First-principles data

crystal  space group  method  result
zirconium phosphite  P-3m1, #164  r2SCAN+rVV10  me* (DOS) 1.3 m0; Nc at 300 K 3.8e+19 cm^-3; E_CB2 − E_CB1 0.27 eV; mh* 2.0 m0; density of states effective mass of holes 2.5 m0; effective density of states in the valence band at 300 K 9.7e+19 cm^-3
CsAg2IBr2  P2_1/m, #11  r2SCAN+rVV10  me* (DOS) 0.40 m0; Nc at 300 K 6.3e+18 cm^-3; E_CB2 − E_CB1 1.57 eV; mh* 1.7 m0; density of states effective mass of holes 2.8 m0; effective density of states in the valence band at 300 K 1.2e+20 cm^-3
YBi2O4F  P4/mmm  r²SCAN  me* (DOS) 0.29 m0; Nc at 300 K 3.9e+18 cm^-3; E_CB2 − E_CB1 3.03 eV; mh* 1.1 m0; density of states effective mass of holes 4.0 m0; effective density of states in the valence band at 300 K 2e+20 cm^-3
potassium tetrafluoroaluminate  P4/mmm, #123  r²SCAN  me* (DOS) 0.55 m0; Nc at 300 K 1e+19 cm^-3; E_CB2 − E_CB1 2.28 eV; mh* 6.0 m0; density of states effective mass of holes 12 m0; effective density of states in the valence band at 300 K 1e+21 cm^-3
CsRuAgH6  Cm  r²SCAN  me* (DOS) 4.6 m0; Nc at 300 K 2.4e+20 cm^-3; E_CB2 − E_CB1 1.54 eV; mh* 2.4 m0; density of states effective mass of holes 4.7 m0; effective density of states in the valence band at 300 K 2.5e+20 cm^-3
Ba2AlSbO6  Fm-3m, #225  r²SCAN  me* (DOS) 0.28 m0; Nc at 300 K 3.7e+18 cm^-3; E_CB2 − E_CB1 3.45 eV; mh* 1.8 m0; density of states effective mass of holes 6.2 m0; effective density of states in the valence band at 300 K 3.9e+20 cm^-3
C28H30O2S2  P-1  r2SCAN+rVV10  me* (DOS) 2.4 m0; Nc at 300 K 9.2e+19 cm^-3; E_CB2 − E_CB1 1.20 eV; mh* 2.4 m0; density of states effective mass of holes 2.8 m0; effective density of states in the valence band at 300 K 1.1e+20 cm^-3
CeCrBO5  C2/c, #15  r2SCAN+U  me* (DOS) 25 m0; Nc at 300 K 3.1e+21 cm^-3; separation between the lowest conduction band and the next one of the same spin 0.00 eV; exchange splitting between the conduction band minima of the two spin channels 0.17 eV; mh* 3.7 m0; density of states effective mass of holes 6.1 m0
Rb2Ag2MgBr6  C2/m, #12  r2SCAN+rVV10  me* (DOS) 0.36 m0; Nc at 300 K 5.4e+18 cm^-3; E_CB2 − E_CB1 1.54 eV; mh* 1.4 m0; density of states effective mass of holes 2.3 m0; effective density of states in the valence band at 300 K 8.9e+19 cm^-3
Na2Mn(CO3)(PO4)  P2_1/m, #11  r2SCAN+U  me* (DOS) 3.1 m0; Nc at 300 K 1.4e+20 cm^-3; separation between the lowest conduction band and the next one of the same spin 0.19 eV; exchange splitting between the conduction band minima of the two spin channels 2.49 eV; mh* 4.2 m0; density of states effective mass of holes 5.9 m0
P2N6H10S  P2_1/c, #14  r2SCAN+rVV10  me* (DOS) 0.47 m0; Nc at 300 K 8e+18 cm^-3; E_CB2 − E_CB1 0.72 eV; mh* 5.3 m0; density of states effective mass of holes 5.7 m0; effective density of states in the valence band at 300 K 3.5e+20 cm^-3
RbCoRuCl6  C2, #5  r2SCAN+U+rVV10  me* (DOS) 12 m0; Nc at 300 K 1e+21 cm^-3; separation between the lowest conduction band and the next one of the same spin 1.29 eV; mh* 11 m0; density of states effective mass of holes 8.4 m0; effective density of states in the valence band at 300 K 6.1e+20 cm^-3